r2SCAN gives Mg₃Pt (space group #185) an intensity reflection coefficient at 450 nm of 65 %, an intensity reflection coefficient at 550 nm of 64 %, an intensity reflection coefficient at 633 nm of 63 % and an intensity reflection coefficient at 650 nm of 63 %.
r2SCAN predicts that TiTaGeC (space group #186) has a shortest Ti–C bond length of 2.13 Å, a shortest Ta–C bond length of 2.18 Å and a shortest Ti–Ge bond length of 2.71 Å.
r2SCAN gives Sc5Ge3C (space group P63/mcm) a Sc 3d projected DOS at the Fermi level (states/eV per Sc atom) of 0.71, a Ge 4s projected DOS at the Fermi level (states/eV per Ge atom) of 0.007, a Ge 4p projected DOS at the Fermi level (states/eV per Ge atom) of 0.45 and a C 2p projected DOS at the Fermi level (states/eV per C atom) of 0.43.
r2SCAN gives filled skutterudite LaRu₄P₁₂ a η of the EFG at P of 0.58.
r2SCAN gives Sr3In(BO3)3 (space group R-3) an incompressibility of 90 GPa.
r2SCAN + SOC gives CoAuGe2 (space group R-3m) a magnetocrystalline anisotropy constant of -2.36 MJ/m³ and a magnetic anisotropy ΔE of -0.95 meV per magnetic atom.
r2SCAN predicts that LaPdGa (space group #189) has a shear elastic modulus of 30.9 GPa, an elastic modulus of 82.6 GPa, a lateral contraction ratio ν of 0.34, a theoretical density of 8.04 g/cm^3, a bulk modulus B of 81.7 GPa and a universal anisotropy index (5G_V/G_R + K_V/K_R − 6) of 0.27.
r2SCAN+rVV10 predicts that La₆GeAs₃Cl₂ (space group #12) has a N(E_F) of 0.43 per eV per atom.
r2SCAN+U+rVV10 gives Rb₃MnBr₅ (space group #140) an electron density-of-states effective mass of 0.66 mₑ, a conduction band effective density of states N_c at 300 K of 1.3e+19 per cm³, a gap to the next-higher conduction band in the same spin channel of 0.09 eV, a hole effective mass of 7.0 mₑ, a m_h* (DOS) of 4.5 mₑ and a N_V (300 K) of 2.4e+20 per cm³.
r2SCAN gives Ca₃CrN₄ (space group #61) a computed E_g of 1.89 eV.
r2SCAN gives CrCo₂Zn (space group #123) an enthalpy of formation of 0.12 eV per atom.
r2SCAN gives Sc₄C₂AsS (space group #187) an electric field gradient V_zz at S of 2.16 ×10²¹ V/m², a η of the EFG at S of 0.00, a S quadrupolar coupling magnitude of 3.62 MHz and a max. NQR freq. (S) of 1.81 MHz.
r2SCAN+rVV10 shifted to the HSE06 gap predicts that C11H9N3O2 (space group P21) has a refractive index along the b axis at 589 nm of 1.71, a refractive index n at 30° from [100] (λ = 589 nm) of 1.94 and a n (λ = 589 nm, E at 27° to c) of 3.06.
r2SCAN gives α-quartz-type GaAsO₄ (space group #152) a bulk/shear modulus ratio of 1.64, a longitudinal speed of sound of 4.03 km/s, a shear sound velocity of 2.34 km/s, a Debye velocity of 2.59 km/s, a Debye temperature of 322 K and a lower limit of lattice thermal conductivity of 0.84 W/m-K.
r2SCAN gives Sr4Mg3F14 (space group P-62m) an electron density-of-states effective mass of 0.54 mₑ, a conduction band effective density of states N_c at 300 K of 1e+19 per cm³, an energy offset of the second conduction band from the first of 1.90 eV, a hole effective mass of 10 mₑ, a m_h* (DOS) of 13 mₑ and a N_V (300 K) of 1.2e+21 per cm³.
r2SCAN gives BaPu₂O₆ (space group #162) a shortest Pu–O bond length of 2.14 Å and a shortest Ba–O bond length of 2.74 Å.
r2SCAN gives ZrW₄Mo₅ (space group #123) an incompressibility of 255 GPa.
r2SCAN gives Ba₂Cu₂Cd₂S₅ (space group #12) a stiffness matrix element C44 of 19.8 GPa, a stiffness matrix element C55 of 16.7 GPa, a stiffness matrix element C66 of 30.7 GPa, a stiffness matrix element C15 of 3.8 GPa, a stiffness matrix element C25 of 2.8 GPa and a stiffness matrix element C35 of -3.5 GPa.
r2SCAN+rVV10 predicts that In₃PS₃ (space group #31) has an electric field gradient V_zz at P of -1.09 ×10²¹ V/m² and a η of the EFG at P of 0.50.
r2SCAN gives PdGa12Al6 (space group R-3) an enthalpy of formation of 0.02 eV per atom.
r2SCAN+U gives CrNbVO₆ (space group #102) a 2p orbital population per O atom (occupied states) of 4.9 and an occupied O 2p band centre relative to the VBM of -3.65 eV.
r2SCAN gives SrMg5In6 (space group Cmmm) a shear elastic modulus of 18.4 GPa, an elastic modulus of 48.0 GPa, a lateral contraction ratio ν of 0.31, a theoretical density of 5.09 g/cm^3, a bulk modulus B of 41.6 GPa and a universal anisotropy index (5G_V/G_R + K_V/K_R − 6) of 0.18.
r2SCAN shifted to the HSE06 gap gives NaGa(SeO₃)₂ (space group #62) a static index of refraction (electronic only) of 1.85, an ε_inf of 3.43, an index of refraction n for 589 nm light of 1.88, an optical birefringence (λ → ∞) of 0.111, a birefringence Δn at 589 nm of 0.121 and an Abbe number (ν_d) of 37.
r2SCAN+U+rVV10 gives CsCrVI₆ (space group #149) an average QTAIM charge of Cs of 0.85 e, an average QTAIM charge of Cr of 1.27 e, an average QTAIM charge of V of 1.24 e and an average QTAIM charge of I of -0.56 e.